Computed values

According to r2SCAN, LaSi2Th [#38] has a G of 40 GPa and an elastic modulus of 102 GPa.

At the r2SCAN level, GeLi2NiO4 [#74] shows a net magnetization of 0.00 μB per atom.

According to r2SCAN, ScNi4Si [Cmmm] has a density of 6.82 g/cm^3, an E_coh of 5.13 eV atom⁻¹ and a total density of states (TDOS) at EF of 0.62 per eV per atom.

At the r2SCAN level, MgCdRe3N6 [R3] shows a net magnetization of 0.00 μB per atom.

At the HSE06 level, AlBBe [#216] shows a calculated smallest valence-to-conduction band separation at the same k-point of 2.94 eV.

According to r2SCAN+rVV10, AuCsS3 [#14] has a density of 4.96 g/cm^3, an energy relative to competing phases of 22 meV per atom and an E_coh of 3.32 eV atom⁻¹.

According to r2SCAN, CaAlF5 [Pnma] has a net magnetization of 0.00 μB per atom.

At the r2SCAN+rVV10 level, KBa2LaS4 [Cmmm] shows a V/N of 30.8 A^3/atom.